First-principles data

compound; space group; system; method; energy relative to the unstrained cell [meV/atom]; mean in-plane stress, positive in tension [GPa]
Li8HfO6; R-3, #148; biaxially strained by +3% in the (0001) plane; MACE-MPA-0+D3(BJ) (machine-learned potential); 10.43; 6.095